crystal, case, theory, remark, eQV_zz/h (⁶⁷Zn) [MHz], EFG asymmetry (Vxx − Vyy)/Vzz, N↑ − N↓ in the atom's Voronoi cell [electrons], p-orbital spin population in the atom's PAW sphere [electrons], d-orbital spin population in the atom's PAW sphere [electrons]
sapphire (Al2O3), "C–Zn defect pair (C_O–Zn_Al), charge 0, spin 1/2, about C1 symmetry, nucleus: Zn with 4 O at 1.93 to 2.11 Å, part of the defect, 2.46 Å from the atom with the most spin", hybrid DFT (HSE06), this charge is never the stable one, 19.4, 0.22, 0.033, 0.005, 0.017